Simulation summary

Q: What does r2SCAN meta-GGA give for RuNi₁₄Co (Amm2, orthorhombic)?
A: The mean Bader basin volume (Co) is 10.2 Å³, the mean Bader basin volume (Ni) is 10.6 Å³ and the mean Bader basin volume (Ru) is 13.8 Å³.